Simulation summary

Task: estimate the r²SCAN+SOC result for the (010) face of ordered Cd$_{0.75}$Zn$_{0.25}$S$_{0.75}$Te$_{0.25}$ (space group Cm, No. 8) (4.1 Å thick film) (remark: doubtful: it includes the strain energy of another functional's geometry).
Answer: γ$_{surf}$ 0.26 J m⁻²